Calculated properties

Ga5AlP4As2 [Cm], (010) surface, 5.8 Å film; DFT (PBEsol); electron affinity: 5.1 eV
TiPtAu, (001) slab, film thickness ~8 Å, plane indexed on the ordered lattice; BEEF-vdW; work function: 5.2 eV
Au [Im-3m], Cr_Au center, doped with 3.12% chromium; mBEEF; density of states within about 0.4 eV of the Fermi level: 0.294 states/eV per atom; spin polarisation near the Fermi level: 6.50 %; net spin moment of the cell: 4.401 μB; largest spin moment on one atom: 3.941 μB
Hf4SbAs2P(11-20) surface [P-6m2], slab thickness = 9.4 Å; r2SCAN+rVV10 (remark: doubtful: it includes the strain energy of another functional's geometry); surface energy: 1.7 J/m²
AgCuAu2Sn2 [C2/m], In_Ag center, 1 out of 6; rev-vdW-DF2; density of states within about 0.4 eV of the Fermi level: 0.315 states/eV per atom
Cd2SSe(110) surface [I41/amd], slab thickness = 7.8 Å; r2SCAN meta-GGA; theoretical band gap: 0.6 eV
SrGa3Al4 [P4/mmm], Si_Al center, 1 out of 16; WC; density of states within about 0.4 eV of the Fermi level: 0.292 states/eV per atom
Al8N4P2SbAs [Pm]; TM; density of states within about 0.4 eV of the Fermi level: 0.184 states/eV per atom
LaPt2PdSi2 [P-3m1]; r2SCAN meta-GGA; formation energy: -1.0 eV per atom
MgZn6Ga2 [Immm], (010) surface, 11.1 Å film; r2SCAN+D3(BJ); surface energy: 1.2 J/m²
Hg2Zn3S5 [Imm2]; r2SCAN+rVV10; theoretical smallest direct gap: 0.982 eV
Ag2HgSnS2Se2 [Fmm2]; BEEF-vdW (remark: doubtful: it includes the strain energy of another functional's geometry); formation energy: -0.2 eV per atom
Cs2CaSe2 [C2/c], As_Se center, 1 out of 12; r2SCAN meta-GGA; net spin moment of the cell: 1 μB
OsTlO3 [R-3], (11-20) surface, 8.2 Å film; r2SCAN meta-GGA (remark: doubtful: it includes the strain energy of another functional's geometry); surface energy: 0.5 J/m²
B2 YIn, neutral Y_In center, 32-atom simulation cell; r2SCAN meta-GGA; mean outward shift of the defect site's first shell of neighbours: 0.114 Å; largest shift of a host atom: 0.206 Å
NaCuZr2F11 [P-1]; HSE06 hybrid DFT (remark: doubtful); theoretical widest gap near the Fermi level: 5.097 eV